Formula & Symmetry & Theory & Result \\
\hline
AgMnF4 & I41md, #109 & r2SCAN+U & average QTAIM charge of Ag 0.86 e; average QTAIM charge of Mn 2.02 e; average QTAIM charge of F -0.72 e \\
Y2Pt3CuSi4 & P-4m2, #115 & r²SCAN & reflectance dip wavelength 480 nm; R at the reflectance dip 37 % \\
BaPuO2N & P4/mmm, #123 & r2SCAN shifted to the HSE06 gap & static index of refraction (electronic only) 2.43; optical permittivity ε_opt 5.91; refractive index n (λ = 589 nm) 2.57; long-wavelength Δn 0.626; birefringence (λ = 589 nm) 0.748; energy at which direct absorption first reaches 1 per micrometre 2.97 eV \\
LiLaSbH & P4/nmm & r²SCAN & average QTAIM charge of Li 0.86 e; average QTAIM charge of La 1.66 e; average QTAIM charge of Sb -1.85 e; average QTAIM charge of H -0.67 e \\
Cs2MnTiTe4 & Fddd, #70 & r2SCAN+rVV10 shifted to the HSE06 gap & static index of refraction (electronic only) 2.41; optical permittivity ε_opt 5.80; refractive index n (λ = 589 nm) 2.92; long-wavelength Δn 0.168; birefringence (λ = 589 nm) 0.662; energy at which direct absorption first reaches 1 per micrometre 1.90 eV \\
C6H18Cl2O6P2Pd & Cc, #9 & r2SCAN+rVV10 & electron effective mass m* 13.00 m₀ \\
Ag(HF2)F3 & P-1, #2 & r2SCAN+rVV10 & hole density-of-states effective mass 3.2 m₀; effective density of states in the valence band at room temperature 1.4e+20 cm⁻³; valence-band separation E_v1 − E_v2 within the VBM spin channel 0.03 eV \\
Zr3PdPtAuZn3 & P-6, #174 & r²SCAN & shortest Au–Zn distance 2.63 angstrom; shortest Pd–Zn distance 2.65 angstrom; shortest Pt–Zn distance 2.68 angstrom; shortest Zr–Pt distance 2.80 angstrom \\
MgVSn4 & I4/mcm & r²SCAN & plasma energy 4.39 eV; RMS Fermi velocity 6.53 ×10⁵ m/s; interconnect figure of merit ρλ 17.8 ×10⁻¹⁶ Ω m²; plasma frequency along the direction where it is lowest 3.81 eV; ω_p,max 5.37 eV; product of resistivity and electron mean free path along the most favourable axis 13.0 ×10⁻¹⁶ Ω m² \\
K2TeSe4 & C2/m, #12 & r2SCAN+rVV10 & energy above the hull (EAH) 0.0 meV per atom; cohesive energy per atom 2.90 eV per atom; crystal density 4.18 g/cm3; energy of formation including the spin-orbit interaction -0.736 eV per atom \\
K3TlLa2O6 & C2/m, #12 & HSE06 & calculated E_g^dir 3.35 eV; calculated band gap with SOC 3.22 eV; calculated minimum direct band gap with spin-orbit coupling 3.33 eV \\
Ti2Ni9Al & P4/mmm, #123 & r²SCAN & plasma energy 2.42 eV; RMS Fermi velocity 2.45 ×10⁵ m/s; interconnect figure of merit ρλ 27.3 ×10⁻¹⁶ Ω m²; plasma frequency along the direction where it is lowest 2.17 eV; ω_p,max 2.54 eV; product of resistivity and electron mean free path along the most favourable axis 24.8 ×10⁻¹⁶ Ω m² \\
Ca2Ag4Al5 & Fmmm, #69 & r²SCAN & ε_2^inter(3 eV) 11; ε_2^inter(5 eV) 3.9 \\
Ge2Se3S & Cm, #8 & r2SCAN+rVV10 & shortest Ge–S distance 2.24 angstrom; shortest Ge–Se distance 2.36 angstrom \\
NaTc2Br8 & P-1, #2 & r2SCAN+rVV10 & atomic volume 28.0 Å³/atom \\
Sn3Se2S2 & C2/m & r2SCAN+rVV10 & electron effective mass m* 0.40 m₀ \\
CsGeTaS5 & P-1, #2 & r2SCAN+rVV10 shifted to the HSE06 gap & calculated offset of the absorption onset above the band gap 0.06 eV; energy at which direct absorption first reaches 10 per micrometre 2.01 eV; ideal PCE at 0.5 μm absorber thickness (direct transitions only) 26.9 % \\
PtIn3Ga & C2/m, #12 & r²SCAN & Ga 4s orbital occupancy per atom 1.1; E_F-referenced center of mass of the occupied Ga 4s partial DOS -6.43 eV; Ga 4p orbital occupancy per atom 2.0; E_F-referenced center of mass of the occupied Ga 4p partial DOS -3.66 eV \\
Ca4MgZnIn2 & R-3m, #166 & r²SCAN & reflectance dip wavelength 630 nm; R at the reflectance dip 49 % \\
CaFe5O7 & Cmcm & r2SCAN+U & hole eff. mass (b direction) 6.1 m₀; hole effective mass along [100] 8.7 m₀ \\
Hf4MoC3N2 & R-3m, #166 & r²SCAN & 400–700 nm absorption cross section per volume of a sphere in water in the small-particle limit 23 μm²/μm³; 700–1350 nm absorption cross section per volume of a sphere in water in the small-particle limit 5.1 μm²/μm³ \\
CeMn2Si2 & I4/mmm, #139 & r²SCAN & density of states at the Fermi energy 0.81 per eV per atom \\
Ti2Au8Zn & C2/m & r²SCAN & worst-axis resistivity scaling figure of merit ρ_0 × λ 25.1 ×10⁻¹⁶ Ω m² \\
BaCaF & P4/nmm, #129 & r2SCAN+rVV10 & Ba 5p orbital occupancy per atom 6.0; E_F-referenced center of mass of the occupied Ba 5p partial DOS -14.66 eV; F 2p orbital occupancy per atom 5.8; E_F-referenced center of mass of the occupied F 2p partial DOS -8.31 eV \\